First-principles data

Calculations on rhombohedral Ag$_2$BiNbO$_6$ [R3, rhombohedral] with r2SCAN yield a formation energy from the elements of -1.33 eV per atom.
Calculations on Mg2Hf5N8 [C2/m] with r2SCAN yield a formation energy from the elements of -1.65 eV per atom.
With r2SCAN+rVV10, we obtain for tetragonal Sr$_2$In$_2$Ta$_3$O$_{10}$ [I4/mmm, tetragonal] a formation energy from the elements of -2.88 eV per atom.
Calculations on monoclinic sodium bismuth sulfide [C2/c, monoclinic] with r2SCAN+rVV10 yield a formation energy from the elements of -0.89 eV per atom.
With r2SCAN, we obtain for tetragonal ThMn$_2$B$_2$C [I4/mmm, tetragonal] a formation energy from the elements of -0.38 eV per atom.
With r2SCAN, we obtain for tetragonal AcTiO$_3$ [I4/mcm, tetragonal] (no spin) a formation energy from the elements of -3.52 eV per atom.
With r2SCAN0, we obtain for trigonal Ba$_{35}$ZnO$_{36}$ [P3m1, trigonal] a formation energy from the elements of -2.69 eV per atom.
With r2SCAN+rVV10, we obtain for orthorhombic Ba$_2$SnTe$_4$ [Pbam, orthorhombic] a formation energy from the elements of -1.21 eV per atom.
Calculations on cubic Ir$_7$Ga$_8$ [Pm-3m, cubic] with r2SCAN yield a formation energy from the elements of -0.43 eV per atom.
With r2SCAN, we obtain for tetragonal tantalum monoboride [I4$_1$/amd, tetragonal] a formation energy from the elements of -0.86 eV per atom.
With r2SCAN+rVV10, we obtain for InSbO2F4 [P21/c] a formation energy from the elements of -2.20 eV per atom.
Calculations on monoclinic Ba$_3$BiO$_5$ [C2/m, monoclinic] with r2SCAN+rVV10 yield a formation energy from the elements of -2.40 eV per atom.
Calculations on Hf$_3$SnC$_2$ MAX phase with r2SCAN yield a formation energy from the elements of -0.95 eV per atom.
With r2SCAN, we obtain for cubic niobium monoxide [Pm-3m, cubic] a formation energy from the elements of -2.22 eV per atom. Experimentally, NbO (Pm-3m) has a formation enthalpy of -97.2 kcal/mol.
Calculations on y-yttrium disilicate with r2SCAN+rVV10 yield a formation energy from the elements of -3.55 eV per atom.
With HSE06, we obtain for cubic Mg$_6$CdZnO$_8$ [Fm-3m, cubic] a formation energy from the elements of -2.35 eV per atom.